At the vdW-DF3-opt1 level, ZrW₃S₇Se (P3m1) shows a calculated VBM–CBM gap of 0.00 eV.
At the r²SCAN level, AgGa₇ (Fm3̄m) shows a density of states within about 0.2 eV of the Fermi energy of 0.311 states/eV per atom.
According to r²SCAN, La₂Co₄Sb₃As (Amm2) has a cell volume per atom of 19.7 Å³/atom.
At the ωB97X level, CdSb2PbO6 (R3) shows a calculated minimum direct band gap of 7.382 eV.
At the r²SCAN level, Ti₂MnFeRu₄ (I4/mmm) shows a magnetization M of 0.91 Bohr magnetons per atom.
According to PET-OMat-S (machine-learned potential), LaAgNiZn (R3m) has a lowest optical phonon frequency at Γ (imaginary shown as negative) of 90.90 cm^-1.
At the HSE level, 1T-MoTe2 (P-3m1) shows a density of states within about 0.2 eV of the Fermi energy of 0.303 states/eV per atom and a mean Fermi speed of 3.709 10⁵ m/s.
According to HSE, SiC (Pnnm) (remark: doubtful: it includes the strain energy of another functional's geometry) has an E_form of 0.09 eV per atom. Experiment gives SiC (cubic, beta, F-43m) a formation enthalpy of -65.3 kJ/mol (298.15 K).
According to HSE, Sn₃GeSi₆ (R3m) (sheared by +1.12% between the [0001] and [112̄0] axes) has a calculated VBM–CBM gap of 0.43 eV.
According to r2SCAN+rVV10, W₄SeTe₇ (Cm) (uniaxial [001] strain of +1.6%) has a length of lattice vector a of 28.84 Å, a unit-cell parameter b of 3.498 Å, a unit cell dimension c of 6.171 Å, a density ρ of 9.325 g cm⁻³, an average nearest-neighbor distance ⟨dNN⟩ of 2.679 Å and a min. Te–1NN distance of 2.716 Å.
According to r²SCAN, SrAl₄O₇ (C2/c) (under biaxial strain of +1% in the (001) plane) has a calculated VBM–CBM gap of 4.36 eV. Experimentally, SrAl4O7 (C2/c) has an optical gap of 5.11 eV (powder, doped with 15% Dy3+, combustion synthesis, UV absorption).
At the HSE level, Ta₃W₂ (I4/mmm) shows a calculated VBM–CBM gap of 0.00 eV.
At the LAK level, HfIn₂Al (I4̄m2) shows an E_form of -0.12 eV per atom.
At the MACE-MPA-0 (machine-learned potential) level, Ti₂ZnN MAX phase (uniaxial [11̄00] strain of -2.4%) shows an energy relative to the unstrained structure of 5.042 meV per atom and an applied uniaxial stress (σ > 0 for tension) of -4.943 GPa.
According to PET-OMat-S (machine-learned potential), ScPd₂Cu (I4/mmm) has a modulus of rigidity (Hill average) of 52.81 GPa, a Young's modulus (Voigt–Reuss–Hill average) of 139.9 GPa, a single-crystal elastic constant C11 of 179.6 GPa, a single-crystal elastic constant C12 of 99.55 GPa, a single-crystal elastic constant C13 of 116.2 GPa and a single-crystal elastic constant C33 of 173.7 GPa.
According to GGA-PBEsol, Ge₂Si (Imm2) (uniaxial [001] strain of -3%) has a length of lattice vector a of 3.985 Å, a unit-cell parameter b of 11.94 Å, a unit cell dimension c of 5.410 Å, a density ρ of 4.472 g cm⁻³, an average nearest-neighbor distance ⟨dNN⟩ of 2.396 Å and a min. Ge–1NN distance of 2.388 Å.
According to HSE06+D3(BJ), Hf₂TiSe₃S₃ (P1) (at 6 GPa) has a cell volume per atom of 19.4 Å³/atom.
At the GGA-PBEsol level, LiCuAl2SeTe3 (P1) shows a directionally averaged hole effective mass (harmonic mean) of 0.375 m_0, a modulus of rigidity (Hill average) of 19.48 GPa, a Young's modulus (Voigt–Reuss–Hill average) of 51.09 GPa, a highest zone-center phonon frequency of the computed cell of 374.9 cm^-1, an enthalpy of mixing ΔH_mix from the C2 end members Cu₂Al₂SeTe₃ and Li₂Al₂SeTe₃ of 7.740 meV per atom and an isotropic Poisson ratio (VRH) of 0.311.
According to PET-OMat-S (machine-learned potential), HgCu₄ (I4/m) (uniaxial [110] strain of +1%) has a cell volume per atom of 13.8 Å³/atom.
According to GGA-PBEsol, BaS₂ (I4/mcm) (under biaxial strain of +1.5% in the (001) plane, other dimensions fixed) has an energy relative to the unstrained structure of 3.918 meV per atom and an average in-plane stress (tensile positive) of 1.603 GPa.
At the GGA-PBEsol level, HgBe4S5 (I-4m2) (-3% uniaxial strain along [110]) shows a lowest optical phonon frequency at Γ (imaginary shown as negative) of 29.09 cm^-1, an average high-frequency dielectric constant of 6.299 and a long-wavelength refractive index n∞ averaged over polarisation directions of 2.510.
At the PET-MAD-S 1.6+D3(BJ) (machine-learned potential) level, Cs2PdH3Cl (Amm2) (remark: doubtful: it relaxed to a cell whose proportions differ from the given one's by over 8%) shows a modulus of rigidity (Hill average) of 10.47 GPa, a Young's modulus (Voigt–Reuss–Hill average) of 25.01 GPa, an isotropic Poisson ratio (VRH) of 0.194, a longitudinal wave speed cL in a polycrystal of 2.555 km s⁻¹, a transverse elastic wave velocity in the polycrystal of 1.574 km s⁻¹ and a Debye temperature derived from elastic moduli of 181.7 K.
At the BEEF-vdW level, Sc₃In₂N₅ (R3̄m) shows a lowest optical phonon frequency at Γ (imaginary shown as negative) of 80.87 cm^-1.
According to PET-OMAD-S (machine-learned potential), Cu₂HgBrCl₂I (P1) has an E_form of -0.46 eV per atom.